DFT results

(101)-oriented alpha-cristobalite SiO2 with 4.9 Q3 Si-OH surface sites per nm², band of the O-H stretch of weakly hydrogen-bonded OH bonded to Hf and Si (one mode per cell) at the reacting site after the step O-HfI3* + H2S → O-HfI2(SH)* + HI (earlier: HfI4 binds at O-H and loses I as HI), 1.6 nm² supercell
functional: PBEsol
remark: not checked against measurements; the product may have lower forms; rough, from few k-points
I_IR per cell (in-plane, x + y): 560 km/mol

otherwise H-covered Si(001)-2×1, band of the rock of CH3 bonded to Ge (2 modes per cell) at the reacting site after the step SiH3CH3(g) → SiH3* + CH3* (at the two atoms of one dimer (bare Ge and bare Ge)), 2.4 nm² cell
functional: rev-vdW-DF2
remark: not checked against measurements; the product may have lower forms
IR band intensity per simulation cell (electric field along the surface normal): 0.2 km/mol

β-Si3N4(0001) with NH2 and NH coverages of 6.0 and 6.0 nm⁻², band of the free N-H stretch of hydrogen-bonded NH2 bonded to Si (the higher in wavenumber of 2 such; one mode per cell) at the reacting site after the step N-HfCl(NH2)2* + NH3 → N-Hf(NH2)3* + HCl (earlier: HfCl4 binds at N-H and loses Cl as HCl, then NH3 replaces the grafted group's Cl with NH2, releasing HCl (twice)), 1.5 nm² supercell
functional: PBEsol
remark: not checked against measurements; the product may have lower forms; rough, from few k-points
I_IR per cell (in-plane, x + y): 43 km/mol

OH-terminated amorphous InGaZnO4 (6.9 OH nm⁻²), band of the bend of OH bonded to Ga (the higher in wavenumber of 2 such; one mode per cell) at the reacting site before the step O-H* + WF6 → O-WF5* + HF, 1.2 nm² supercell
functional: rev-vdW-DF2
remark: not checked against measurements; one small patch, and a learned potential made the glass
IR band intensity per simulation cell (electric field along the surface normal): 12 km/mol

aminated m-HfO2(001) carrying 3.8 μ2-NH2 and 3.8 μ2-OH per nm², band of the twist of NH2 bonded to two Hf (one mode per cell) at the reacting site after the step N-H* + MoO2Cl2 → N-MoO2Cl* + HCl, 1.1 nm² supercell
functional: r²SCAN+rVV10
remark: not checked against measurements; the product may have lower forms
IR band intensity per simulation cell (electric field along the surface normal): 0.4 km/mol

uncovered (0001) face of ruthenium, band of the skeletal bend at CH bonded to two C and Ru (mixed with the bend of CH bonded to two C and Ru; skeletal bend at Ru bonded to two C and 9 Ru; the 2nd highest in wavenumber of 3 such; one mode per cell) at the reacting site after the step RuCp2 → Ru(C5H5)* + C5H5*, 1.0 nm² supercell
functional: rev-vdW-DF2
remark: not checked against measurements; the product may have lower forms
IR band intensity per simulation cell (electric field along the surface normal): 0.0 km/mol